Computed values

an isolated pair of neutral Ru and In atoms, lowest electronic state found, classical scattering by the repulsive part of the potential, by centre-of-mass energy by scalar-relativistic PBE0 (remark: not checked against measurements) → transport cross section at 100 eV 5.20 Å², transport cross section at 300 eV 3.31 Å², transport cross section at 1000 eV 1.86 Å², transport cross section at 3000 eV 1.03 Å²
isolated neutral Be–Ca atom pair, energies in the center-of-mass system, classical scattering by the repulsive branch of the lowest state identified by scalar-relativistic ωB97M-V (remark: not checked against measurements) → transport cross section at 100 eV 1.95 Å², transport cross section at 300 eV 0.926 Å², transport cross section at 1000 eV 0.355 Å², transport cross section at 3000 eV 0.128 Å²
isolated neutral Ne–Br atom pair, energies in the center-of-mass system, classical scattering by the repulsive branch of the lowest state identified by scalar-relativistic r²SCAN (remark: not checked against measurements) → transport cross section at 100 eV 2.85 Å², transport cross section at 300 eV 1.70 Å², transport cross section at 1000 eV 0.829 Å², transport cross section at 3000 eV 0.374 Å²
isolated neutral He–W atom pair, energies in the center-of-mass system, classical scattering by the repulsive branch of the lowest state identified by scalar-relativistic CCSD(T) (remark: not checked against measurements) → transport cross section at 100 eV 1.72 Å², transport cross section at 300 eV 0.900 Å², transport cross section at 1000 eV 0.388 Å², transport cross section at 3000 eV 0.156 Å²